DFT results

LDA run on orthorhombic MgGeN2 (Pna21), Co substituting for Ge, 12.5% Co finished: total magnetization of the cell = 4.999 Bohr magnetons, maximum atom-resolved spin moment = 2.837 Bohr magnetons
PET-OMat-S (machine-learned potential) run on CoCrP2 (P21/m), (001) surface, 11.6 Å film finished: γ_surf = 1.66 J/m²
SCAN+rVV10 run on RhPS (P213) finished: median of the optical transition energies = 3.932 eV
CHGNet 0.3.0 (machine-learned potential) run on In3Al2N2P3(100) surface (Imm2), 5.6 Å thick finished: γ_surf = 0.48 J/m²
r2SCAN run on Nb6RuAu (Pm-3), Li(Au), substituted fraction x = 1/4 finished: unit-cell edge length a = 5.169 angstrom, mean distance between the dopant and its 12 nearest neighbours = 2.879 angstrom, ΔV/V (per-atom volumes) = -0.540 %
PET-OMat-S (machine-learned potential) run on TaW2MoN4 (P-6m2) finished: elastic stiffness constant C44 = 231.3 GPa, ν_VRH = 0.251, longitudinal sound speed in the polycrystalline material = 6.890 km/s, polycrystalline shear wave velocity = 3.972 km/s, elastic-constant Debye temperature T_D = 602.0 K
MS-PBEl run on Y2AgSe (Cmcm), (001) surface, 8.3 Å film finished: calculated band gap E_g = 0.00 eV
HSE06 run on Y3CuSnS7 (P63), Bi substituting for S (site 1 of 3), 1 in 14 finished: calculated widest DOS gap near the Fermi level E_F = 1.022 eV, calculated energy of the lowest unoccupied state relative to the highest occupied state = 0.000 eV, total magnetization of the cell = 1 Bohr magnetons, maximum atom-resolved spin moment = 0.342 Bohr magnetons
HSE06 run on ordered In0.75Al0.25As (Pm), Cd(Al) (site 1 of 2), substituted fraction x = 1/4 finished: calculated energy of the lowest unoccupied state relative to the highest occupied state = 0.000 eV
PET-MAD-S 1.6+D3(BJ) (machine-learned potential) run on ordered Cd0.4Zn0.6Se0.3S0.1Te0.6 (Cm) finished: formation energy per atom = -0.62 eV per atom
r2SCAN run on Hf4BiAsP2(11-20) surface (P-6m2), 5.6 Å thick finished: vacuum work function = 4.07 eV
LDA run on Ru7Co(11-20) surface (P-6m2), 5.4 Å thick (remark: doubtful) finished: vacuum work function = 4.52 eV
HSE06 run on TiCoSi4 (R-3m), (11-20) surface, 3.6 Å film (remark: doubtful: it includes the strain energy of another functional's geometry) finished: γ_surf = 1.71 J/m²
PBEsol+DMFT run on BaNi4O8 (R-3m), S(Ni) (site 1 of 2), substituted fraction x = 1/8 finished: largest persistent d-electron local moment in the paramagnet = 1.638 Bohr magnetons, max. instantaneous d moment = 1.749 Bohr magnetons
optPBE-vdW run on Cs2KIrF6(110) surface (Fm-3m), 6.4 Å thick finished: ionization energy = 3.69 eV
r2SCAN run on Ta2V3Co (R-3m) finished: density of states within about 0.4 eV of the Fermi energy = 1.034 states/eV per atom
PBEsol run on ferroelectric lithium niobate (R3c), Er(Nb), substituted fraction x = 1/8 finished: calculated widest DOS gap near the Fermi level E_F = 2.606 eV, calculated energy of the lowest unoccupied state relative to the highest occupied state = 0.174 eV; vs observed: undoped LiNbO3 (R3c): band gap = 4.0 eV (approximate)
r²SCAN+rVV10+SOC run on La2PbI2 (R-3m) finished: formation energy per atom = -1.55 eV per atom
BEEF-vdW run on Al5GaSi6P6 (Cm) (remark: doubtful) finished: conduction-band effective mass = 0.36 m_0
r2SCAN run on KPbF2Br (Cmcm) finished: formation energy per atom = -2.39 eV per atom
r2SCAN run on ScZrIn(10-10) surface (P63/mmc), 17.3 Å thick (remark: doubtful: the cells may differ in a second way, such as a distortion that only some of them made, so their differences needn't come from the stated change) finished: γ_surf = 1.42 J/m²
r²SCAN+D3(BJ) run on ordered PtS0.2Se1.8 (P3m1), neutral Va(Se) (site 9 of 9), 60-atom supercell finished: density of states within about 0.4 eV of the Fermi energy = 0.213 states/eV per atom
HSE06 run on CoNi2Sb (P4/mmm), Sn(Sb), x_Sn = 12.5% finished: density of states within about 0.4 eV of the Fermi energy = 0.511 states/eV per atom
PBEsol run on zircon-type LuCrO4 finished: density of states within about 0.4 eV of the Fermi energy = 0.406 states/eV per atom, spin polarisation in the vicinity of the Fermi level = 92.98 %, maximum atom-resolved spin moment = 0.786 Bohr magnetons